DFT results

At the HSEsol level, Tl2AgAuTe4 (No. 121) shows a mean atomic volume of 30 Å3/atom.